Simulation summary

With MACE-MPA-0 (machine-learned potential), we obtain for TiTa₆Nb₂ (P3̄m1) a volume per atom of 18 Å³ per atom.
With vdW-DF3-opt1, we obtain for a Ba₂MgS₂I₂(1 0 0) slab (I4/mmm) (9.9 Å thin film) (remark: doubtful: it includes the strain energy of another functional's geometry) a surface energy of 0.5 J m-2.
Calculations on a neutral Te monovacancy (V_Te) (site 1 of 4) in MgCd₆Se₃Te₄ (R3m) (42-atom host supercell) with GGA-PBEsol yield a calculated widest gap in the density of states around E_F of 0.442 eV and a calculated HOMO-LUMO gap of 0.442 eV.
Calculations on neutral interstitial O (Oᵢ) in CrNiGe (Cmcm) (24 atoms per supercell, pure elements as reference) with HSE (remark: doubtful: it includes the strain energy of another functional's geometry) yield a formation energy of 1.2 eV.
Calculations on Mg₂CdZn₂O₅ (I4̄m2) with HISS yield a calculated widest gap in the density of states around E_F of 3.557 eV and a calculated HOMO-LUMO gap of 3.557 eV.
Calculations on UReB₄ (Cmmm) with HSE (remark: doubtful: it includes the strain energy of another functional's geometry) yield a ΔE_f of -0.6 eV atom⁻¹.
With B3PW91, we obtain for Sb substituting for Ge (Sb_Ge) (site 2 of 2) in Sn₂GeSi₅ (P3m1) (on 1 of 6 sublattice sites) (remark: doubtful) a M_tot per cell of 1 μ_B.
With GGA-PBEsol, we obtain for TiFe₂Rh (F4̄3m) a volume per atom of 13 Å³ per atom.
With GGA-PBEsol, we obtain for a Ti₄CoAg(1 1 0) slab (P4/mmm) (8.3 Å thin film) a magnetic moment per atom of 0.2 μ_B/atom.
Calculations on a Cs₂TlMnCl₆(1 1 0) slab (Fm3̄m) (14.9 Å thin film) with HSE yield a calculated energy gap of 0.0 eV.
With DFT-LDA, we obtain for a (1 1 0)-oriented surface of LaSb (lanthanum antimonide) (P4/mmm) (11.7 Å thin film) (remark: doubtful: it includes the strain energy of another functional's geometry) a surface energy of 0.8 J m-2.
Calculations on Nb substituting for Sb (Nb_Sb) (6-fold site) in Sb₄Te₃ (R3̄m) (on 1 of 28 sublattice sites) with TM (remark: doubtful: the moment doesn't fit the electron count, so bands are partly filled on this k-mesh) yield a M_tot per cell of 2.253 μ_B and a maximum local spin moment of 1.370 μ_B.